Computed values

Compound  Symmetry  Theory  Remark  Transverse speed of sound in a polycrystal [km/s]  Elastic Debye temperature [K]
orthorhombic MnV2Ti  No. 71  r2SCAN meta-GGA  -  2.692  383.4
monoclinic Co8FeWVTi  No. 8  PET-OMat-S (machine-learned potential)  -  3.349  492.3
triclinic ordered Hf0.5Zr0.5TaW2C4  No. 2  PET-OMAD-S (machine-learned potential)  -  3.575  533.4
Ga3SiCP3  Pm  DFT (PBEsol)  -  4.016  514.2
Mg2SnSiAs4  I-4  r2SCAN meta-GGA  -  2.663  300.8
rhombohedral AuPd2SrBa3  No. 160  PET-OMAD-S (machine-learned potential)  -  1.312  138.3
orthorhombic Y4BS3  No. 65  HSEsol  -  3.799  458.7
HfTaNbWC4  Cm  PET-OMat-S (machine-learned potential)  -  3.726  547.8
monoclinic AgCuY2Se4  No. 6  r2SCAN meta-GGA  -  1.946  223.1
orthorhombic Zn8AuCuHf2  No. 71  PET-OMAD-S (machine-learned potential)  -  1.823  247.8
monoclinic Ni2CoFe9Mn3  No. 8  MEAM (force field)  -  2.503  369.4
Ba4S3O  P-43m  MACE-MPA-0 (machine-learned potential)  -  1.546  153.5
monoclinic NiCo8PdCu  No. 8  PET-OMat-S (machine-learned potential)  -  2.966  438.5
orthorhombic ordered Sr0.5Ca0.5PtSi0.5Ge2.5  No. 38  MACE-MPA-0 (machine-learned potential)  -  1.918  234.8
TiNb2Si5Ge  C2  PET-OMat-S (machine-learned potential)  -  4.508  603.1
LaYTe2O2  Aea2  SevenNet-0 (machine-learned potential)  -  2.083  247.1
monoclinic ZnCsBr3  No. 12  DFT (PBEsol)  -  0.992  101.0
monoclinic ordered SrCuInSe2.5S0.5  No. 8  PET-OMat-S (machine-learned potential)  -  1.616  186.9
orthorhombic In12Os3Fe  No. 38  PET-OMat-S (machine-learned potential)  -  2.321  270.9
KHg2AlS4  I222  DFT (PBEsol)  -  1.579  178.7
monoclinic Al4CuAgNi  No. 6  SevenNet-0 (machine-learned potential)  -  1.845  253.7
Mg2Hg4Se5S  P1  PET-MAD-S 1.6 (machine-learned potential)  -  1.500  165.8
monoclinic Bi3Sc6SbTe2  No. 5  MACE-MPA-0 (machine-learned potential)  -  2.350  260.4
Ba3Ca3As4P2  R32  DFT (PBEsol)  -  2.451  262.3
tetragonal NiHf8Ge3  No. 89  MACE-MPA-0 (machine-learned potential)  -  2.334  289.8
monoclinic PbBi7Ru4  No. 8  DFT (PBEsol)  -  1.984  230.0
tetragonal InTlAg2S4  No. 82  PET-MAD-S 1.6 (machine-learned potential)  -  1.445  166.2
PdPtIn2  P4/mmm  DFT (PBEsol)  -  1.518  198.1
orthorhombic GaCd2LiSe2S2  No. 42  MACE-MPA-0 (machine-learned potential)  -  1.970  223.8
monoclinic PtPdOCl2  No. 15  MACE-MPA-0 (machine-learned potential)  doubtful: it relaxed to a cell whose proportions differ from the given one's by over 8%  1.101  131.2
monoclinic SnSr3Ba2S6  No. 5  PET-MAD-S 1.6 (machine-learned potential)  -  2.609  280.3
monoclinic IrRuS4  No. 14  MACE-MPA-0 (machine-learned potential)  -  4.131  549.2